Calculated properties

[LAK ΔSCF on r²SCAN geometries] non-crystalline In-Ga oxide of metal composition In:Ga = 1:5, Ga atom (neighbours O at 1.80, 1.84, 1.90 and 2.11 Å; nearest metal Ga at 2.96 Å; 1.79 Å from the defect) at an O vacancy (charge +2; the missing O was bonded to 3 Ga; nearest metals Ga at 1.8 Å, Ga at 1.9 Å, Ga at 3.3 Å, Ga at 3.5 Å and Ga at 3.6 Å) (remark: not checked against measurements; a learned potential made the glass; includes a lasting rearrangement of the glass; without the cell's charged background, about 0.2 eV higher per unit of positive charge): Ga 2p BE shift vs. mean Ga BE of the defect-free film = 0.83 eV